When one Si atom replacing C in the vicinity of the SiO2/4H-SiC(1-100) interface (distance to interface 2 = 0.2 Å, in a-SiO2, nearest neighbors 1 × O, 3 × Si) is calculated with TASK (remark: one site in one model; its depth differs with its charge; the same calculation in HSE06 missed its lab check), the effective correlation energy U_eff at charge state +1 is 0.80 eV and the effective correlation energy U_eff at charge state 0 is 2.95 eV.